Calculated properties

| formula | symmetry | functional | bulk modulus [GPa] |
|---|---|---|---|
| intermetallic Ti6CoCu | I4/mmm, no. 139 | EAM (force field) | 115 |
| intermetallic Mn2Pd3Au3 | Pmmm, no. 47 | GGA-PBEsol | 175 |
| intermetallic CoAgCu2 | Pmm2, no. 25 | EAM (force field) | 124 |
| intermetallic TaCu3 | P63/mmc, no. 194 | EAM (force field) | 180 |
| intermetallic IrCo4Ni3 | C2/m, no. 12 | SevenNet-l3i5 (machine-learned potential) | 228 |
| CuGeP2 | I-42d, no. 122 | SevenNet-l3i5 (machine-learned potential) | 92 |
| intermetallic BaBi2 | C2/m, no. 12 | GGA-PBEsol | 32 |
| cadmium scandium hafnium oxide CdSc2HfO6 | P-6m2, no. 187 | SevenNet-0 (machine-learned potential) | 125 |
| Zn4Ag4Bi3Sb | I4mm | PET-OMAD-S (machine-learned potential) | 68 |
| intermetallic Mg2PtAl | P63/mmc, no. 194 | HISS | 98 |
| Ag2CdSnSe3Te | Cm, no. 8 | N12 | 45 |
| gallium carbide Ga4C3 | R-3m, no. 166 | GGA-PBEsol | 147 |